Simulation summary

compound	system	theory	remark	result
Au segregant at the coincidence interface between Cu(111) and β-Si3N4(0001)	one solute atom per 0.50 nm², with Si3N4 strained -0.3% and -0.3% to fit a 9:1 surface-cell match at 0° rotation	PBEsol	not checked against measurements; an idealized interface, with no sites tried inside the Si3N4	minimum segregation energy over all sites, relative to a substitutional site in bulk Cu (negative if bound) -0.20 eV
Co at the Σ27 (115)[1-10] symmetric tilt grain boundary in fcc Cu	substituting on the most compressed Cu site, one solute atom per 1.00 nm²	r2SCAN	this method missed its lab check	segregation energy relative to a substitutional site in bulk Cu (negative = favorable segregation) 0.13 eV
Hf at the Cu(111)/TiN(111) coincidence interface with N-terminated TiN	solute on the most open Cu site, one per 0.66 nm², 4:3 cell match, 30° rotation, TiN strain -2.4% and -2.4%	r2SCAN	not checked against measurements; an idealized interface, with no sites tried inside the TiN; the two sides sheared, so it depends on the coverage	segregation energy relative to a substitutional site in bulk Cu (negative = favorable segregation) 0.02 eV
Al at the coincidence interface of Cu(111) with Mo(110)	one solute atom per 1.11 nm², matched at 10:8 surface cells, rotated by 5.3°, Mo strained by 0.3% and -1.7%	RPBE	not checked against measurements; an idealized interface, with no sites tried inside the Mo	minimum segregation energy over all sites, relative to a substitutional site in bulk Cu (negative if bound) -0.23 eV
phosphorus at the coincidence-lattice interface of copper (111) with the nitrogen-terminated (0001) face of WC-type TaN	substitutional at the Cu site under greatest compression, 0.66 nm² per solute, 4:3 supercell matching, rotation 30°, in-plane strain in TaN of -0.6% and -0.6%	r2SCAN	not checked against measurements; an idealized interface, with no sites tried inside the TaN	segregation energy relative to a substitutional site in bulk Cu (negative = favorable segregation) -0.45 eV
Au at the coincidence interface of Cu(111) with bcc Ta(110)	Γ = 1/0.78 atoms/nm², 14:10 interface supercell, twisted by 10.2°, Ta lattice strained 3.1% and -2.7%	r2SCAN	not checked against measurements; an idealized interface, with no sites tried inside the Ta	minimum segregation energy over all sites, relative to a substitutional site in bulk Cu (negative if bound) -0.38 eV
Sn at the coherent Cu(111)/bilayer h-BN interface	substitutional at the Cu site under greatest compression, 0.66 nm² per solute, 1:1 supercell matching, rotation 0°, in-plane strain in BN of 0.7% and 0.7%	r²SCAN+rVV10	not checked against measurements; an idealized interface, with no sites tried inside the BN	segregation energy relative to a substitutional site in bulk Cu (negative = favorable segregation) 0.15 eV
Cl at the coincidence-site interface formed by Cu(111) and wurtzite-type AlN(000-1) with N termination	one solute atom per 0.72 nm², with AlN strained -2.2% and -2.2% to fit a 13:9 surface-cell match at 13.9° rotation	RPBE	not checked against measurements; an idealized interface, with no sites tried inside the AlN	minimum segregation energy over all sites, relative to a substitutional site in bulk Cu (negative if bound) -1.21 eV